First-principles data

clean Ru(0001) surface, full inhibitor layer of methanesulfonic acid (bound by MeSO3H → CH3SO3* + ½ H2), grafting density 5.7 molecules/nm², 1.57 nm² simulation cell by optB88-vdW//r2SCAN+rVV10 (remark: r2SCAN+rVV10 missed its lab check on layers' densities and losses) => average ΔE of reaction per molecule -1.82 eV, reaction energy for reinstating the most weakly bound molecule in the layer -1.18 eV
a-HfO$_2$ with an OH site density of 6.7 sites/nm², full inhibitor layer of hexamethyldisilazane (bound by SiMe3(NHSiMe3) + H* → SiC3H9* + SiC3H11N), grafting density 2.5 molecules/nm², 1.19 nm² simulation cell by r2SCAN+rVV10 (remark: this method missed its lab check on layers' densities and losses; one patch of a glass that a learned potential made; this layer may not form) => average ΔE of reaction per molecule -0.75 eV, reaction energy for reinstating the most weakly bound molecule in the layer -0.59 eV
non-crystalline SiO$_2$ with an areal fluorine density of 4.1 atoms nm⁻², full inhibitor layer of aniline (bound by aniline + F* → C6H6N* + HF), grafting density 3.4 molecules/nm², 1.45 nm² simulation cell by HSE06-D3(BJ)//r2SCAN+rVV10 (remark: r2SCAN+rVV10 missed its lab check on layers' densities and losses; one patch of a glass that a learned potential made; the full layer is unfavourable at 200 °C and 100 Pa; the slab has a lower form; this layer may not form) => average ΔE of reaction per molecule 0.32 eV, reaction energy for reinstating the most weakly bound molecule in the layer 0.32 eV
clean Mo(110) surface, full inhibitor layer of methoxytrimethylsilane (bound by SiMe3(OMe) → SiC4H11O* + ½ H2), grafting density 2.6 molecules/nm², 1.54 nm² simulation cell by RPBE//r2SCAN+rVV10 (remark: r2SCAN+rVV10 missed its lab check on layers' densities and losses) => average ΔE of reaction per molecule 0.41 eV, reaction energy for reinstating the most weakly bound molecule in the layer 0.74 eV
bare W(110), full inhibitor layer of methanesulfonic acid (bound by MeSO3H → CH3SO3* + ½ H2), 1.48 nm² cell, 6.1 molecules per nm² by r2SCAN+rVV10 (remark: this method missed its lab check on layers' densities and losses) => average ΔE of reaction per molecule -2.38 eV, reaction energy for reinstating the most weakly bound molecule in the layer -1.03 eV
a-Al$_2$O$_3$ with an OH site density of 7.2 sites/nm², full inhibitor layer of (3-aminopropyl)triethoxysilane (bound by APTES + OH* → SiC9H22NO3* + H2O), grafting density 2.7 molecules/nm², 1.11 nm² simulation cell by ωB97M-V//r2SCAN+rVV10 (remark: r2SCAN+rVV10 missed its lab check on layers' densities and losses; another form of the layer is likelier; one patch of a glass that a learned potential made; some protons have moved; the full layer is unfavourable at 200 °C and 100 Pa; the slab has a lower form) => average ΔE of reaction per molecule -0.61 eV, reaction energy for reinstating the most weakly bound molecule in the layer -0.40 eV
a-Si$_3$N$_4$ with 4.3 NH$_2$/nm² and 4.3 NH/nm², full inhibitor layer of acetylacetone (enol) (bound by Hacac + NH2* → C5H7O2* + NH3), grafting density 3.4 molecules/nm², 1.16 nm² simulation cell by rev-vdW-DF2//r2SCAN+rVV10 (remark: r2SCAN+rVV10 missed its lab check on layers' densities and losses; one patch of a glass that a learned potential made; the slab has a lower form; this layer may not form) => average ΔE of reaction per molecule -0.21 eV, reaction energy for reinstating the most weakly bound molecule in the layer 0.03 eV